DFT results

MgBe$_2$P$_2$ in P$\bar{3}$m1 was studied in r2SCAN+rVV10, where its magnetic moment equals 0.00 μ_B/atom.

Within r2SCAN+D4, LaTa$_2$SbO$_9$ in Cmcm is found to have a magnetic moment of 0.00 μ_B/atom.

Within r2SCAN, epsilon-bismuth(III) oxide is found to have a magnetic moment of 0.00 μ_B/atom.

Within r2SCAN, Mg$_2$PtO$_4$ in Imma is found to have a magnetic moment of 0.00 μ_B/atom.